Simulation summary

With r2SCAN, we obtain for a Zn atom (bonded to 3 O; 3.12 Å from the defect) at an O vacancy (charge +2; the missing O was bonded to 1 In, 1 Ga and 1 Zn; nearest metals In at 1.8 Å, Zn at 2.1 Å, Ga at 2.5 Å, Zn at 2.8 Å and Zn at 3.1 Å) in amorphous InGaZnO4 of low density (5.24 g/cm³) (remark: not checked against measurements; a learned potential made the glass; includes a lasting rearrangement of the glass; without the cell's charged background, about 0.2 eV higher per unit of positive charge; with the core hole its sign may differ) an initial-state contribution to the Zn 1s binding energy shift from the average over Zn atoms in the defect-free film of 0.38 eV and an initial-state chemical shift of the Zn 1s XPS binding energy from the same atom's defect-free value of 0.18 eV.